Formula  Symmetry  Case  Method  Remark  Result
surface reaction Al(N(CH3)2)3(ads) + RuCl2(CO)3(ads) → Al(N(CH3)2)3Cl(ads) + RuCl(CO)3(ads) on Al-terminated RuAl(100)  -  -  r2SCAN+rVV10//rev-vdW-DF2  the same calculation in rev-vdW-DF2 missed its lab check; close to its periodic image, so may depend on the cell's size; further bonds break past the saddle  transition-state energy relative to the separately adsorbed reactants 1.18 eV
gaseous B(NCO)2  -  name: bis(isocyanato)boron  ωB97M-V//ωB97X-D3(BJ)  not checked against measurements  adiabatic ionization energy (AIE) 6.47 eV
tricarbonyl(2,3-dimethylbutadiene)ruthenium adsorbed on β-Si3N4(0001) with 6.0 NH2 and 6.0 NH per nm²  -  coverage 0.67 per nm², intact  r2SCAN+rVV10  -  E_def,surf 0.01 eV; E(adsorbate in adsorbed geometry) − E(relaxed free adsorbate) 0.01 eV; ΔE_int of the deformed adsorbate and slab -0.63 eV; nonlocal dispersion contribution to the adsorption energy -0.41 eV
single Nb atom on suspended graphene with a hexavacancy (one C6 ring missing) whose 6 rim atoms are each saturated with one F  -  where the atom settles on the sheet  r2SCAN+rVV10  this method missed its lab check  out-of-plane distance from the centre plane of the sheet 1.89 Å
breithauptite (NiSb)  P63/mmc  -  PBEsol + Boltzmann transport  the same calculation in r2SCAN missed its lab check  phonon-limited electrical resistivity along a at 673 K 18.9 micro-ohm cm; electron-phonon resistivity at 673 K along [001] 24.8 micro-ohm cm; ρph,avg at 673 K (average over directions) 20.5 micro-ohm cm
α-cristobalite SiO2(101) with 4.9 single silanols per nm²  -  Sn atom (in a molecule with no bond to the surface; bonded to 4 N) of intact adsorbed Sn(NMe2)4, coverage 0.61 per nm²  r2SCAN ΔSCF on r2SCAN+rVV10 geometries  not checked against measurements  core-level Sn 3d5/2 binding-energy shift (relative to Sn bonded to 4 N in gaseous Sn(NMe2)4) 1.28 eV; initial-state part of the Sn 3d5/2 shift (relative to Sn bonded to 4 N in gaseous Sn(NMe2)4) 1.89 eV; final-state (screening) part of the Sn 3d5/2 shift (relative to Sn bonded to 4 N in gaseous Sn(NMe2)4) -0.61 eV
Si at the Σ11 (113)[1-10] symmetric tilt grain boundary in fcc Al  -  substituting for Al, 2.52 solute atoms per nm²  r2SCAN + Landauer transport  this method missed its lab check on pure metals' clean boundaries; may not be converged  ΔRA relative to the clean boundary 0.012 fΩ m²; resistance-area product 0.359 fΩ m²; average electron reflection coefficient 34.0 %; Landauer G/A 0.9490 ×10¹⁵ S/m²
InGaZnO4 (amorphous)  -  O atom (bonded to 1 In, 1 Ga and 2 Zn; 2.97 Å from the defect) at an O vacancy holding one H (charge -1; as H on metal; the missing O was bonded to 3 In and 1 Ga; nearest metals Ga at 1.5 Å, Zn at 1.9 Å, Ga at 2.2 Å, Zn at 3.2 Å and Ga at 3.3 Å)  HSE06 on r2SCAN geometries  such values missed their lab check; a learned potential made the glass; metals trap two of the electrons, and in HSE06 such forms are almost never as stable as charge +1  C_Q(¹⁷O) -2.68 MHz
amorphous Al2O3 surface with an OH density of 7.2 nm⁻²  -  reaction O-H* + WOCl4 → O-WOCl3* + HCl, 1.11 nm² supercell, gas pressure 10 Pa  transition-state theory on r2SCAN+rVV10  this method missed its lab check on sticking probabilities; a higher saddle may lie on the way; one patch of a glass that a learned potential made; other bonds change too; the slab has a lower form  common logarithm of the rate coefficient for the reverse process (per second) at 250 °C 8.4; log10 of the reactive sticking probability at 250 °C 0.0
baddeleyite (zirconium dioxide)  -  Cr atom occupying a Zr lattice site, spin state with total moment 2 μB for defect charge 0 and 3 μB for defect charge -1  HSE06  such values missed their lab check  reorganization energy in charge state 0, from the optimized geometry of charge state -1 1.09 eV; Huang–Rhys factor on the q = 0 potential energy surface, starting from the q = -1 structure 22; effective phonon frequency ħΩ for charge state 0 in the 0/-1 configuration coordinate diagram 44 meV; reorganization energy in charge state -1, from the optimized geometry of charge state 0 1.33 eV; Huang–Rhys factor on the q = -1 potential energy surface, starting from the q = 0 structure 29; effective phonon frequency ħΩ for charge state -1 in the 0/-1 configuration coordinate diagram 41 meV
Ru(0001) (clean surface)  -  reaction HfCl4 → HfCl3* + Cl* at a full inhibitor layer of butanal (bound by butanal → C4H7O* + ½ H2; 3.8 per nm²), less one molecule per cell,, 1.57 nm² supercell, gas pressure 10 Pa  transition-state theory on rev-vdW-DF2//r2SCAN+rVV10  not checked against measurements; from a constrained structure, not a true saddle; the inhibitors move aside, over an unknown barrier; with estimated vibrations  Ea(from adsorbed state, 250 °C) in the Arrhenius rate law 0.23 eV; base-10 logarithm of the unimolecular rate constant from the adsorbed state in s⁻¹ at 250 °C 10.9; common logarithm of the rate coefficient for the reverse process (per second) at 250 °C 8.3; log10 of the site-normalised forward rate (s⁻¹) at 250 °C, reverse step neglected 4.1
amorphous In-Ga-Zn-O (In:Ga:Zn = 3:2:1)  -  O atom (bonded to 3 In and 1 Ga; 3.59 Å from the defect) at an O vacancy (charge 0; the missing O was bonded to 2 In and 1 Ga; nearest metals In at 1.7 Å, In at 1.8 Å, Ga at 2.4 Å, In at 3.0 Å and Ga at 3.4 Å)  LAK on r2SCAN geometries  such values missed their lab check; a learned potential made the glass  C_Q(¹⁷O) -2.00 MHz
gas-phase dissociative electron attachment e⁻ + AsH2(OEt) → AsH(OEt) + H⁻  -  -  PBE0-D3(BJ)//ωB97X-D3(BJ)  not checked against measurements  thermochemical threshold at 0 K 2.29 eV
cyclo[CH2CHCHCHCH2CHCHCH](ads) → cyclo[CH2CHCHCHCHCHCHCH](ads) + H(ads) on the Al-terminated (001) surface of θ-CuAl2  -  -  optB88-vdW//rev-vdW-DF2  the same calculation in rev-vdW-DF2 missed its lab check  activation barrier relative to the adsorbed reactant 1.13 eV
SiHCl3 adsorbate on a clean NiAl(110) substrate  -  molecular adsorbate, areal density 1.08 nm⁻²  r2SCAN+rVV10  at best metastable, as a reacted form is lower in r2SCAN+rVV10  Bader charge on the adsorbate (net, positive for electron loss) -0.05 e; adsorbate-induced work-function shift, Δφ -0.44 eV
initially bare anatase TiO2(101), after adsorbing 0.9 HBr per nm²  -  1.16 nm² cell  HSE06//r2SCAN+rVV10  -  vacuum potential energy step change from the unmodified surface, relative to the deep-slab potential 0.38 eV
gaseous Mo(allyl)(CO)⁺  -  quintet, cation of: (allyl)(carbonyl)molybdenum  ωB97X-D3(BJ)  a ground state's spin is unsure  Hirshfeld charge q(Mo) 0.70 e; q_Hirshfeld(allyl) 0.14 e; Hirshfeld charge of the carbonyl ligand 0.16 e; Hirshfeld spin density on Mo 3.57; Hirshfeld spin population on the allyl ligand 0.19; carbonyl ligand Hirshfeld spin population 0.24
Pt(111) (clean surface)  -  reaction Ru(chd)(CO)3 → Ru(chd)(CO)2* + CO* (Ru(chd)(CO)3 = tricarbonyl(1,3-cyclohexadiene)ruthenium), 1.07 nm² supercell  optB88-vdW//r2SCAN+rVV10  not checked against measurements; its electronic state is in doubt  energy change from isolated reactants to adsorbed products, surface annealed -3.57 eV
ditantalum nitride (Ta2N)  P-31m  one Cl atom captured by the Ta monovacancy, Cl coordinated by 5 Ta and 4 N, vacancy formation energy included, Cl referenced to Cl2 gas and removed Ta to elemental Ta  RPBE on rescaled r2SCAN geometries  not checked against measurements  solution energy without ZPE correction 3.34 eV; heat of solution with the ZPE correction calculated in r2SCAN 3.37 eV
Sr-doped tetragonal (P42/nmc) HfO2 with Sr on 6.25% of cation sites and compensating vacancies on 3.12% of O sites  -  epitaxial constraint: polar phase (001), biaxial strain 0%, orientation of lowest energy for this phase, 1 SQS, Hf30Sr2O62  r2SCAN+rVV10  not checked against measurements; the tetragonal cell is distorted, and is tetragonal only on average  smallest pseudocubic lattice constant 5.021 Å; bpc (apc ≤ bpc ≤ cpc) 5.096 Å; largest pseudocubic lattice parameter 5.258 Å
180° domain wall on the (10-10) plane in wurtzite BN  -  zigzag IDB*, +4% biaxial strain in the c-plane  r2SCAN+rVV10  not checked against measurements  γDW 697.3 mJ/m²; domain-wall motion barrier per unit wall area 1561.4 mJ/m²; depinning field for rigid motion of the whole domain wall at 0 K 66 MV/cm; polarization change across the domain wall 403.4 μC/cm2
bare Cu(111)  -  pyridine adsorbed, 0.88 nm² cell  optB88-vdW//r2SCAN+rVV10  not checked against measurements  molecular E_ads, negative for exothermic adsorption -0.84 eV
bare monoclinic HfO2(-111) substrate  -  ordered monolayer of the carboxylic acid C12H22O2 (R-COOH → RCOO* + H*, R = undec-10-enyl, H* on a surface anion)  r2SCAN+rVV10 on rev-vdW-DF2 geometries  not checked against measurements; a small difference, which magnifies errors  energy change per molecule added on taking the packing density from 2.29 to 4.58 per nm² (negative if energy is released) -2.5 eV
iridium (Ir)  Fm-3m  vanadium replacing iridium at the pure edge (1/2)⟨110⟩ dislocation, slip vector 1/2⟨110⟩ on (111), line sense along ⟨112⟩, one defect per 9.4 Å of dislocation length  PBEsol  the same calculation in r2SCAN missed its lab check in other metals  segregation energy to the dislocation, sign chosen so that positive means attraction 0.25 eV
free pair of neutral vanadium and technetium atoms  -  energies in the center-of-mass system, classical scattering by the repulsive branch of the lowest state identified  scalar-relativistic ωB97M-V  not checked against measurements  transport cross section at 100 eV 3.49 Å²; transport cross section at 300 eV 2.32 Å²; transport cross section at 1000 eV 1.34 Å²; transport cross section at 3000 eV 0.688 Å²
aqueous cleavage of the Si-H bond of Si(OSiH3)3-H (a cluster model of silicon's native oxide) by F⁻  -  explicit solvation by 3 further H2O, 1 mol dm⁻³ etchant, by an associative mechanism  r2SCAN-D4/SMD//B3LYP-D4  this method missed its lab check  reactant-complex free energy at 25 °C, referenced to the free reactants 42.0 kJ/mol; free energy ΔG of the reaction intermediate referenced to infinitely separated reactants (adduct, 25 °C) 25.0 kJ/mol; Gibbs energy of the second transition state relative to the separated reactants (Si-O forms, Si-H breaks and 2 H transfers, 25 °C) 63.8 kJ/mol; Gibbs free energy of the product complex relative to the separated reactants at 25 °C -64.8 kJ/mol
W(110) (clean surface)  -  reaction MoOF4 → MoF4* + O* at a full inhibitor layer of acetylacetone (enol) (bound by Hacac → C5H7O2* + ½ H2; 2.7 per nm²), 1.48 nm² supercell  r2SCAN+rVV10  not checked against measurements; from a constrained structure, not a true saddle  energy of the transition state with respect to the separated reactants 0.19 eV; ETS(inhibited) − ETS(uninhibited), each at its best site 4.46 eV
BF2(thf)⁻/BF3(thf) DEA channel (gas phase, F atom loss, product anion as loosely associated fragments)  -  thf: tetrahydrofuran  B2GP-PLYP-D3(BJ)//ωB97X-D3(BJ)  not checked against measurements  thermochemical threshold at 0 K 6.61 eV
bare Mo(110)  -  C atom (in C10H24MoN3; bonded to N and 3 C; one of 2 alike) of reacted Mo(NtBu)2(NMe2)2 (split into C10H24MoN3 (on Mo) and C2H6N (on Mo)), coverage 0.65 per nm²  r2SCAN+rVV10  other products may be lower  bond length d(C-N) 1.50 Å; smallest bonded C–C distance 1.52 Å; maximum C–C bond length 1.53 Å; height h above the top non-H atom of the adsorbate-free slab 3.1 Å
gaseous FeF(CO)2⁻  -  anion of: dicarbonylfluoroiron  ωB97M-V//ωB97X-D3(BJ)  spin-contaminated  lowest-energy spin multiplicity 3
SiMe4 adsorbed on bare NiSi(010), in the setting Pnma, whose b is the shortest axis  -  molecular adsorbate, areal density 0.89 nm⁻²  vdW-DF2  not checked against measurements; the thin slab distorts; the surface is metastable, as it has a lower form  adsorption energy E_ads (negative = exothermic) -0.34 eV
pristine (100) surface of TiN  -  reaction [C5H7O2]* + Zr(NMe2)4 → NMe2* + [C5H7O2]Zr(NMe2)3* (Zr(NMe2)4 = tetrakis(dimethylamido)zirconium) at a full inhibitor layer of acetylacetone (enol) (bound by Hacac → C5H7O2* + ½ H2; 3.4 per nm²), less one molecule per cell,, 1.78 nm² supercell, gas pressure 10 Pa  transition-state theory on rev-vdW-DF2//r2SCAN+rVV10  not checked against measurements; other bonds change too; the product can fall back, so it assumes a further step that takes 1 s; with estimated vibrations  common logarithm of the net per-site reaction rate in s⁻¹ at 150 °C, competition from other reactions ignored -21.5; common logarithm of the net per-site reaction rate in s⁻¹ at 250 °C, competition from other reactions ignored -21.1; common logarithm of the net per-site reaction rate in s⁻¹ at 350 °C, competition from other reactions ignored -21.1